Simulation summary

When *SiCl₂N(C(CH₃)(NCH₃))(CH₃) → *Me-amd + *SiCl₂ on NiSi(111) (Ni/Si-term.) (Me-amd: N,N'-dimethylacetamidinate) is calculated with harmonic transition-state theory on RPBE//rev-vdW-DF2, the log10 of the forward rate coefficient in s⁻¹ at 200 °C is 8.6, the log10 of the forward rate coefficient in s⁻¹ at 300 °C is 9.6, the log10 of the forward rate coefficient in s⁻¹ at 400 °C is 10.2 and the log10 of the reverse rate constant in s⁻¹ at 300 °C, per site at unit coverages is 1.4.

When the F_O-N_O complex in c-In₂O₃ (charge +1, spin 1/2, about C1 symmetry, nucleus: In with 1 N at 2.11 Å, 4 O at 2.16 to 2.19 Å and 1 F at 2.28 Å, 2.11 Å from the atom with the most spin) is calculated with HSE06 hybrid DFT (remark: the isotropic part lacks core polarization), the smallest-magnitude principal value of the ¹¹⁵In hyperfine tensor is -224 MHz, the indium-115 hyperfine tensor eigenvalue with the second-largest absolute value is -228 MHz and the ¹¹⁵In hyperfine A-tensor eigenvalue with the largest absolute value is -236 MHz.

When gaseous Rh(OMe)⁺ (rearranged, cation of: methoxorhodium) is calculated with ωB97M-V//ωB97X-D3(BJ), the multiplicity of the electronic ground state is 2.

When an In atom (bonded to 6 O; 3.50 Å from the defect) at interstitial H (charge -1; as H on metal; nearest metals Zn at 1.6 Å, Ga at 1.8 Å, In at 3.0 Å, Zn at 3.5 Å and In at 3.5 Å) in non-crystalline In–Ga–Zn oxide with [In]:[Ga]:[Zn] = 2:1:2 is calculated with r2SCAN meta-GGA (remark: not checked against measurements; a learned potential made the glass; usually not the lowest form at this charge; includes a lasting rearrangement of the glass; without the cell's charged background, about 0.2 eV higher per unit of positive charge; with the core hole its sign may differ), the initial-state In 1s core-level binding energy shift relative to the In average in the defect-free film is -0.02 eV and the initial-state ΔBE(In 1s) vs. the same atom without the defect is 0.09 eV.

We ran r2SCAN meta-GGA on near-interface Al_Ga with added H in a-SiO₂/a-InGaZnO₄ (model 2) (depth in a-InGaZnO₄ = 6.4 Å, relative to interface 1) (remark: one site in one model; not checked against measurements) and found that its binding energy (positive if bound) relative to interstitial H 5.0 Å into the amorphous InGaZnO₄, Fermi level at the VBM of amorphous InGaZnO₄ is 0.63 eV, its binding energy versus interstitial H 5.0 Å into amorphous InGaZnO₄, positive if bound, E_F at the center of the a-InGaZnO₄ band gap is 0.63 eV and its H dissociation energy to interstitial H 5.0 Å into a-InGaZnO₄, E_F at the CBM of a-InGaZnO₄ is 0.63 eV.

When the F_C-v_Si complex in 4H-SiC (4H polytype, charge 0, spin 1/2, on the hexagonal site of C and the quasi-cubic site of Si, about C1 symmetry, nucleus: C with 3 Si at 1.83 Å, with the most spin) is calculated with HSE06 hybrid DFT, the ¹³C isotropic hyperfine parameter a_iso is 114 MHz, the ¹³C anisotropic hyperfine parameter b (A∥ = a + 2b) is 54.3 MHz, the ∫(ρ↑ − ρ↓) dV over the atom's Voronoi cell is 0.625 electrons, the local s-channel spin population (PAW-sphere projection) is 0.026 electrons and the PAW-sphere p spin population of the atom is 0.309 electrons.

When Ge_Al in monoclinic Al₇BN₈ (#8) (ordered compound, not a random alloy, Wyckoff site 4b, 4 × N at d_avg = 1.88 Å) is calculated with HSE06 hybrid DFT (remark: a lower state may be missing; the host's gap may be too narrow; this method missed its lab check), the transition level ε(+1/-1) measured from the VBM is 4.02 eV and the transition level ε(+1/-1) measured down from the CBM is 1.04 eV.

We ran r2SCAN-D4/SMD//B3LYP-D4 on H₃PO₄-mediated Si–O bond scission in aqueous Si(OH)₃-OGa(OH)₂(H₂O) (a molecular model of gallium silicate) (3 added explicit waters, c(etchant) = 1 mol/L, associative path instead of the lowest path located) (remark: this method missed its lab check; the metal has fewer neighbors than in many solids, so may react far more easily than its film; the metal may hold too few waters; forms with a further bridge, which can be much lower, were left out) and found that its free energy of activation ΔG_act (25 °C, max. rise from reactants or any prior minimum) is 55.2 kJ mol⁻¹.

We ran B3LYP-D4/C-PCM on the first intermediate in the aqueous cleavage of the Si-O bond of Si(OSi(OH)3)2F-OSi(OH)3 (a cluster model of SiO2) by water (helped by H3PO4) (3 further explicit waters, etchant at 1 mol/L, associative path; at this point: adduct) and found that its Si-O bond distance (bond to the leaving group) is 1.639 Å.

We ran r2SCAN+rVV10 on the reaction Ru(chd)(CO)3 → Ru(chd)(CO)2* + CO* (Ru(chd)(CO)3 = tricarbonyl(1,3-cyclohexadiene)ruthenium) on bare TiN(100) (1.16 nm² cell) and found that its Bader net atomic charge of the reacting Ti at the saddle point is 1.88 e, its Bader net atomic charge of the reacting Ru at the saddle point is 0.67 e and its Bader net atomic charge of the reacting C at the saddle point is 0.65 e.

When a Ga atom (neighbours O at 1.89, 1.90, 1.96, 1.97 and 2.05 Å; nearest metal Ga at 2.89 Å) in amorphous indium-gallium oxide (1:5 In:Ga) (defect-free quenched configuration #1) is calculated with r2SCAN meta-GGA (remark: not checked against measurements; a learned potential made the glass), the initial-state Ga 1s core-level binding energy shift relative to the Ga average in the defect-free film is -0.06 eV.

We ran HISS on a regular Si-O bond near the interface of SiO2 on the polar faces of GaN (1.3 Å into the amorphous SiO2 from interface 1, the Ga face, (0001), of GaN against SiO2, total charge 0, reaction: Si-O + H2O → Si-OH + H-O) (remark: one path at one site in one model; an end point may not be fully relaxed; more than one step, with one saddle converged; the path dips below its end; the products have a lower arrangement; not checked against measurements) and found that its backward barrier is 1.96 eV.